Computed values

crystal  space group  system  method  remark  result
Al4Sb3As  P-43m, No. 215  platinum incorporated on the aluminum sublattice (Pt_Al), alloy with ordered site occupancies  DD-RSH-CAM  spin-orbit coupling matters here, and is left out; less sure for a partly filled d or f shell; a charge may not be stable  transition level above valence band (-1/-2) 1.42 eV; transition level below conduction band (-1/-2) 0.05 eV
diffusion of P within the plane of the Σ3 (111)/[1-10] symmetric tilt GB of FCC Rh  -  -  RPBE  the same calculation in r2SCAN missed its lab check  migration barrier of the pair of substitutional P and a vacancy on Rh sites (along [1-10]) 0.61 eV; migration barrier of the pair of substitutional P and a vacancy on Rh sites (along [11-2]) 0.61 eV; migration barrier of the P interstitial or interstitialcy (along [1-10]) 1.40 eV; migration barrier of the P interstitial or interstitialcy (along [11-2]) 1.40 eV
wurtzite GaN  P63mc, No. 186  lithium–scandium complex (Li_Ga–Sc_Ga), charge -2, Cs symmetry, local vibrational mode: the 2nd highest of 9, mostly of atoms other than the defect's Li  RPBE at r²SCAN's lattice  may lie within the host's longitudinal optical band  harmonic wavenumber 740 cm-1
reaction TiF4* → TiF3* + F* on Al-terminated γ-TiAl(110) precovered with 8.8 H per nm²  -  in-plane cell area 1.37 nm²  optB88-vdW//rev-vdW-DF2  the same calculation in rev-vdW-DF2 missed its lab check on clean surfaces' barriers  activation barrier from the adsorbed reactant 1.19 eV; energy of the transition state relative to the gas-phase reactant -1.69 eV; energy of the transition state less that on the clean surface, both relative to the gas -0.11 eV
6-fold site of α-AlF3(01-12)  -  reaction Al* + 3 F* + Ga(NMe2)3(g) → Al vacancy + AlF2(NMe2)(g) + GaF(NMe2)2(g) at a top Al atom (originally bonded to 6 F), surface area of 1.92 nm² per cell  HSE06-D3(BJ)//r²SCAN+rVV10  r2SCAN+rVV10 missed its lab check on which materials etch  overall reaction energy per atom removed 5.45 eV
gas-phase dissociative electron attachment e⁻ + Cr(CO)4(PMe3) → Cr(CO)4⁻ + PMe3  -  -  PBE0-D3(BJ)//ωB97X-D3(BJ)  not checked against measurements  thermochemical threshold energy at 0 K 0.22 eV
C-substituted AlSb (F-43m, 1.56% C occupancy on the Al site, 2.7×10²⁰ cm⁻³)  -  regular array of uncharged dopant atoms, r2SCAN+rVV10-optimized cell of the undoped host, spin-orbit effects omitted  TASK on r²SCAN geometries  not checked against measurements  calculated band gap of the undoped host 2.083 eV
amorphous oxide of In and Ga in the atomic ratio 2:1  -  Ga atom (bonded to 5 O; 2.86 Å from the defect) at an O vacancy (charge 0; the missing O was bonded to 2 In and 2 Ga; nearest metals In at 1.7 Å, Ga at 1.7 Å, In at 2.1 Å, Ga at 2.9 Å and Ga at 3.6 Å)  DFT-r2SCAN  not checked against measurements; a learned potential made the glass; includes a lasting rearrangement of the glass; with the core hole its sign may differ  initial-state Ga 1s binding-energy shift (relative to its element's mean in the defect-free film) 0.06 eV; initial-state Ga 1s binding-energy shift (relative to the same atom without the defect) -0.04 eV
amorphous Si44O66 (SiOₓ, x = 1.5)  -  reaction Si-Si + H2 → Si-H + H-Si of one molecule with one Si-Si bond, 2.36 Å bond (chosen for low TS and low product), Si attacked with 2 O and 2 Si neighbours, leaving Si with 2 O and 2 Si neighbours at 100°, 101° and 108° to the bond  r²SCAN+rVV10  this method missed its lab check on reaction energies; the glass is a bond-switching model  reaction energy (from the free gas and the empty glass, negative if favourable) -0.79 eV
monoclinic Hf0.5Zr0.5O2, space group P21/c, with Y on 12.5% and Mo on 6.25% of cation sites  -  unstressed, disorder represented by a single Hf13Zr13Y4Mo2O64 quasirandom cell  DFT (LDA)  not checked against measurements  shortest edge of the pseudocubic cell 5.092 Å; middle edge of the pseudocubic cell 5.184 Å; longest edge of the pseudocubic cell 5.227 Å
surface reaction Ti(CH3)Cl3* → Ti(CH2)Cl3* + H* on the silicon-terminated (111) face of C54-phase TiSi2 at an initial N(CH3)2 coverage of 3.7 per nm²  -  in-plane cell area 1.36 nm²  rev-vdW-DF2  this method missed its lab check on clean surfaces' barriers; the barrier may be far too high, as the path may not begin at the reactant's lowest pose  activation barrier from the adsorbed reactant 1.34 eV; energy of the transition state relative to the gas-phase reactant 0.79 eV
(0001) face of α-quartz (SiO2), originally adsorbate-free and capped by Si-O-Si bridges, with 4.9 × 10¹⁴ O atoms/cm² each replaced by 2 Cl  -  reaction O(surface) + Cl2(g) → 2 Cl(surface) + 1/2 O2(g), surface area of 1.44 nm² per cell  HSE06//r²SCAN+rVV10  not checked against measurements; a rebuilt layer, which a real surface needn't reach  mean reaction energy (from zero up to this coverage) 0.54 eV
c-Si  -  aluminum–boron complex (Al_Si–B_Si), spin magnetic moments of 0 and 1 μB in charge states 0 and -1, respectively  DFT-HSE06  the carrier changes its orbital on the way; from an extrapolated curve; such barriers missed their lab check, and real ones can be far lower  classical capture barrier from the configuration-coordinate curves (electron capture at charge 0) 1.01 eV
4H-SiC  -  gallium–titanium complex (Ga_Si–Ti_Si), 4H polytype, charge 0, spin 1/2, on the hexagonal site of Si and the quasi-cubic site of Si, about Cs symmetry, nucleus: Si with 4 C at 1.85 to 1.90 Å, 1.85 Å from the atom with the most spin, mean of 2 alike  DD-PBE0 on HSE06 geometries  probably depends on the cell's size  net spin on the atom (in its Voronoi cell) 0.001 electrons
Si–B scission in SiF3–BH3⁻ by OH⁻ in aqueous solution (cluster model for boron-doped Si)  -  3 extra explicit H2O, [etchant] = 1 M, associative pathway  ωB97M-V/C-PCM//B3LYP-D4  this method missed its lab check; continuum solvation is poor at so high a charge  Gibbs energy of the third intermediate relative to the separated reactants (adduct, 25 °C) 5.8 kJ/mol; Gibbs energy of the product complex relative to the separated reactants (25 °C) -111.4 kJ/mol
α-quartz GeO2  P3121, No. 152  fluorine–fluorine complex (F_O–F_O), +1 charge state, S = 1/2, symmetry close to C1  DD-PBE0 on HSE06 geometries  this charge is never the stable one  net spin on all the F atoms 0.10 electrons; net spin on all the Ge atoms 0.57 electrons; net spin on all the O atoms 0.33 electrons
amorphous HfO2 with a surface fluorine density of 6.7 nm⁻²  -  C atom (bonded to H and 3 F) of intact adsorbed CHF3, 0.84 nm⁻² coverage  HSE06 ΔSCF on r²SCAN+rVV10 geometries  its lab check passed, but had no case like this; one small patch, and a learned potential made the glass; the surface is metastable, as it has a lower form; less sure, as electrons probably drifted into a level that the hole pulls down  core-level C 1s binding energy (from the vacuum level of the adsorbate-free surface, calibrated to one measured line) 298.77 eV
In-Ga-Zn oxide (amorphous, 2:1:3 metal atomic ratio)  -  Zn atom (bonded to 4 O at 1.93 to 1.99 Å), defect-free quenched configuration #3  HSE06 on r²SCAN geometries  such values missed their lab check; a learned potential made the glass  quadrupole coupling C_Q of ⁶⁷Zn 25.4 MHz
reactant complex of the gas-phase ligand exchange Ti(CH3)2Cp2 + Zn(C2H5)2 → Ti(C2H5)(CH3)Cp2 + Zn(C2H5)(CH3)  -  spin singlet  ωB97X-D3(BJ)  -  entropy at 298 K and 1 bar relative to the separated reactants -185.6 J/(mol K); total Hirshfeld charge on the first reactant's atoms 0.03 e
In-Ga-Zn oxide (amorphous, 3:2:1 metal atomic ratio)  -  O atom (bonded to 1 Ga and 2 Zn at 1.82 to 2.10 Å), defect-free quenched configuration #3  DFT-r2SCAN  such values missed their lab check; a learned potential made the glass  quadrupole coupling C_Q of ¹⁷O 4.36 MHz; field-gradient asymmetry η 0.76
elementary step AlH(CH3)2* → AlH(CH3)* + CH3* on NiAl(110) (Al/Ni termination) precovered with 2.4 acetylacetonate per nm²  -  1.64 nm² cell, acac: acetylacetonate  harmonic transition-state theory on r²SCAN+rVV10//rev-vdW-DF2  the same calculation in rev-vdW-DF2 missed its lab check on clean surfaces' barriers  log10 of the backward rate constant in s⁻¹ (300 °C, per site at unit coverages) 5.4; log10 of the reaction probability per collision from the gas (300 °C, if the layer doesn't block it) 0.0
IrAl(110)/Pca2_1-HfO2(001)/IrAl(110) heterostructure under short-circuit boundary conditions  -  8 cation planes thick, CsCl-type IrAl strained to fit the film, abrupt single-domain model, polarization counted from cubic fluorite, polarized from bottom to top, with one O moved from the film's outermost layer into the electrode at the top interface, one per 79 Å², neutral cell, planes counted from the interface that the polarization points away from  r²SCAN+rVV10  not checked against measurements  mean cation Bader charge in cation plane 1 2.52 e; mean cation Bader charge in cation plane 2 2.65 e; mean cation Bader charge in cation plane 3 2.65 e; mean cation Bader charge in cation plane 4 2.66 e; mean cation Bader charge in cation plane 5 2.66 e; mean cation Bader charge in cation plane 6 2.66 e
wurtzite AlN  -  chromium incorporated on the aluminum sublattice (Cr_Al), charge +1, spin 1, about C3v symmetry, nucleus: Al with 4 N at 1.88 to 1.93 Å, 3.13 Å from the atom with the most spin, mean of 6 alike  PBEsol on HSE06 geometries  -  quadrupole coupling eQVzz/h of ²⁷Al 3.99 MHz; net spin on the atom (in its Voronoi cell) 0.007 electrons
clean Si0.5Ge0.5(001)-2×1, strained to the lattice of Si (−2.0%)  -  reaction Se (adatom) + Si (top layer) → Se (top layer) + Si (adatom) (an adatom's exchange into the top layer), 2.36 nm² cell  HSE06-D3(BJ)//r²SCAN+rVV10  not checked against measurements; one random arrangement of the alloy  reaction energy 0.44 eV